{"compound": "NbTiSi4", "space_group": "C2/m", "method": "DFT (r2SCAN)", "mean distance from the Nb site to its 14 nearest neighbours [Å]": 2.851}